Simulation summary

* ZnCd5S3Se3 (P3m1, No. 156): revPBE formation energy per atom -0.7 eV atom⁻¹
* Ag3Mn (Pmm2, No. 25): PBEsol formation energy per atom 0.2 eV atom⁻¹
* In2NP (Pmn2_1, No. 31): PBE formation energy per atom 0.1 eV atom⁻¹
* VGeSi (Fdd2): MACE-MPA-0 (machine-learned potential) formation energy per atom -0.3 eV atom⁻¹
* Ta2La3N3O4 (I-4m2, No. 119): r2SCAN+D3(BJ) (remark: doubtful: it includes the strain energy of another functional's geometry) formation energy per atom -2.6 eV atom⁻¹
* FeCr2CSn (P4/mmm): PBE formation energy per atom 0.0 eV atom⁻¹
* Pb3GeSn2 (Imm2, No. 44): r2SCAN formation energy per atom 0.2 eV atom⁻¹
* ordered AlP0.5As0.5 (P-4m2, No. 115), P-4m2 site ordering, fraction of unlike pairs = 22%: PW91 formation energy per atom -0.6 eV atom⁻¹